When Al$_{3}$PAs$_{2}$ [P3m1] (biaxial ε$_{∥}$ = +0.8%, (0001) plane) is calculated with PET-OMat-S+D3(BJ) (machine-learned potential), the V/N is 22 A^3/atom.
When Sn$_{3}$GeS$_{2}$Se$_{6}$ [P3m1] (biaxial ε$_{∥}$ = +0.8%, (0001) plane) is calculated with MACE-MPA-0+D3(BJ) (machine-learned potential), the V/N is 24 A^3/atom.
When LiLa2AuO2Te2 [P-4m2] is calculated with r2SCAN, the V/N is 22 A^3/atom.
When Rb$_{3}$TlCl$_{4}$ [I4/mmm] (biaxial ε$_{∥}$ = +3%, (100) plane) is calculated with r2SCAN, the V/N is 37 A^3/atom.
When LiGa$_{2}$Ge [P4/mmm] is calculated with r2SCAN, the V/N is 17 A^3/atom.
We ran GAM on Pt$_{3}$Au$_{6}$ZnHg$_{2}$ [Cmm2] (biaxial ε$_{∥}$ = -2%, (100) plane) and found that its V/N is 18 A^3/atom.
We ran PBEsol on cobalt digermanide (CoGe$_{2}$) [C2/m] and found that its V/N is 14 A^3/atom.
We ran r2SCAN+D3(BJ) on Al$_{4}$HfTiO$_{10}$ [Amm2] and found that its V/N is 11 A^3/atom.
We ran PET-OMAD-S (machine-learned potential) on Ge3Sn3S2Se4 [P-3m1] and found that its V/N is 23 A^3/atom.
When titanium orthosilicate (TiSiO$_{4}$) [Cmmm] (external pressure of 10 GPa) is calculated with PET-OMAD-S (machine-learned potential), the V/N is 9 A^3/atom.
When In2AlGaB2N6 [P1] is calculated with PBEsol, the V/N is 11 A^3/atom.
We ran rVV10 on PbBrI [P2$_{1}$/m] (biaxial ε$_{∥}$ = -1%, (100) plane) and found that its V/N is 39 A^3/atom.
When Ba$_{3}$MoO$_{6}$ [C2/m] (biaxial ε$_{∥}$ = +2%, (010) plane) is calculated with PET-MAD-S 1.6 (machine-learned potential), the V/N is 17 A^3/atom.
When ZnGeS3 [R-3, No. 148] is calculated with r2SCAN, the V/N is 20 A^3/atom.
We ran r2SCAN on KSbS$_{2}$ [C2/c] (uniaxial [010] strain of -0.75%) and found that its V/N is 30 A^3/atom.
When Sc3AlN4 [Pm-3m] (at 20 GPa) is calculated with PBEsol, the V/N is 10 A^3/atom.